First-principles data

hexagonal NbCrGe (P6̄2m), (101̄0)-oriented surface, 17.4 Å thick film | PBEsol (remark: doubtful) | density of states within about 0.2 eV of the Fermi energy 0.735 states/eV per atom
tetragonal WGeSi (I4mm), (100)-oriented surface, 8.1 Å thick film | optB86b-vdW | density of states within about 0.2 eV of the Fermi energy 0.553 states/eV per atom
WC-type tantalum mononitride, (112̄0)-oriented surface, 8.8 Å thick film | PW91 | density of states within about 0.2 eV of the Fermi energy 0.502 states/eV per atom
chromium metal, film with its surfaces parallel to the (111) planes, slab thickness of about 7 Å | LDA | density of states within about 0.2 eV of the Fermi energy 0.957 states/eV per atom
hexagonal WAl₅ (P6₃22), (101̄0)-oriented surface, 4.3 Å thick film | r2SCAN | density of states within about 0.2 eV of the Fermi energy 0.615 states/eV per atom
monoclinic HfTaSe₄ (P2/m), 2D form, 2-layer | PBEsol (remark: doubtful) | density of states within about 0.2 eV of the Fermi energy 0.382 states/eV per atom
tetragonal TiTaNb₂C₄ (P4mm) | r2SCAN | density of states within about 0.2 eV of the Fermi energy 0.331 states/eV per atom
cubic NbTaMo₂ (Fm3̄m), (110)-oriented surface, 6.8 Å thick film | LDA | density of states within about 0.2 eV of the Fermi energy 1.169 states/eV per atom
Hf2CO (R-3m), (10-10) surface, 4.7 Å film | PBEsol | density of states within about 0.2 eV of the Fermi energy 0.469 states/eV per atom
trigonal PdNiBi₂ (P3̄m1), (112̄0)-oriented surface, 8.5 Å thick film | PBEsol | density of states within about 0.2 eV of the Fermi energy 0.629 states/eV per atom
Ag, (111) film, about 12 Å thick | PBEsol | density of states within about 0.2 eV of the Fermi energy 0.277 states/eV per atom
CaCoNiP2 (I-4m2), (100) surface, 3.8 Å film | PBEsol | density of states within about 0.2 eV of the Fermi energy 0.713 states/eV per atom | largest on-site spin moment 0.001 Bohr magnetons